Computed values

In4ZnMgS8 (F-43m, no. 216) was studied in PBEsol+D3(BJ), where its MgIn2S4–ZnIn2S4 mixing energy (Fd-3m endmembers as reference) equals 2.757 meV atom⁻¹, its G_Hill equals 24.74 GPa, its Young's modulus (Voigt–Reuss–Hill average) equals 67.05 GPa, its largest normal-mode wavenumber at the simulation cell's Brillouin-zone center equals 371.3 1/cm, its ν_VRH equals 0.355 and its isotropic aggregate V_P equals 4.989 km s⁻¹.